DFT results

DFT (PBEsol) run on Nb₃CN₂ in No. 71, (010) slab, 4.4 Å thin film finished: density of states within about 0.2 eV of the Fermi level = 0.572 states/eV per atom
MACE-MPA-0 (machine-learned potential) run on Pb₄S₂SeTe in No. 160, neutral Se-on-Te antisite defect (SeTe), 32-atom supercell, elemental reference states finished: formation energy = -0.27 eV